Simulation summary

NiCoRuSi2 [Pmma] by PBEsol -> density of states within about 0.4 eV of the Fermi level 0.603 states/eV per atom
TiAu2Al [Fm-3m] by r2SCAN+SOC -> volume 16.4 Å³ per atom
HfZrC2 [P-3m1], neutral native zirconium interstitial, supercell of 36 atoms by PBEsol -> density of states within about 0.4 eV of the Fermi level 0.215 states/eV per atom
CaHf3N4 [P63/mmc], neutral native nitrogen interstitial, 48-atom simulation cell, with respect to the elemental phases by PBEsol -> defect formation energy 2.30 eV
Hf8Ti4Os3Ru [I4/mmm] by PBEsol -> density of states within about 0.4 eV of the Fermi level 1.137 states/eV per atom
Fr2BiF6 [P-3m1], (10-11) surface plane, 7.6 Å slab by r²SCAN -> work function 6.14 eV
In4AlP4As [I-4m2] by HSE06 -> calculated smallest direct gap 1.574 eV, hole mass (harmonic mean over directions) 0.215 m_e
BaSrGa4Te8 [C222] by PBEsol (remark: doubtful: the gap is so narrow that the bands may be inverted) -> mean electron mass 0.21 electron masses
YFeF6 [C2/m], sheet, 1-layer by r2SCAN+rVV10 -> net moment 0.62 μB per atom
Sc3ZnGa2 [P4/mmm], neutral gallium on the zinc site, 24-atom simulation cell, with respect to the elemental phases by PET-OMAD-S (machine-learned potential) -> defect formation energy -0.54 eV
Ru2Al3 [I4/mmm], Cu substituting for Ru, 1 in 10 by rVV10 (remark: doubtful: it includes the strain energy of another functional's geometry) -> substitution energy 1.23 eV
U2PtC2 [I4/mmm], Sr substituting for U, 1 in 10 by PBEsol+SOC (remark: doubtful) -> density of states within about 0.4 eV of the Fermi level 1.751 states/eV per atom, net spin moment of the cell 6.252 μB, largest spin moment on one atom 0.819 μB, largest orbital moment on one atom, in size 0.912 μB
Pd2Au7CuSn6 [Pm], silver substitutional on gold (site 5 of 7), 7.14% Ag doping by r²SCAN (remark: doubtful: the cells may differ in a second way, such as a distortion that only some of them made, so their differences needn't come from the stated change) -> lattice constant a 7.722 Å, lattice constant b 4.441 Å, lattice constant c 9.943 Å, mean distance from the doped site to its 10 nearest neighbours 2.943 Å, change in volume per atom 2.084 %
Ge7Si5C4 [P1] by HISS -> density of states within about 0.4 eV of the Fermi level 0.083 states/eV per atom
Fe4Co3 [R-3m] by MEAM (force field) -> shear modulus (Hill average) 81.54 GPa, Young's modulus (Hill average) 216.2 GPa, elastic constant C11 376.7 GPa, elastic constant C12 146.9 GPa, elastic constant C13 106.6 GPa, elastic constant C33 391.9 GPa
V5W4Ru, (101) film, about 9 Å thick ({510} on the underlying cubic axes) by HISS -> work function 3.84 eV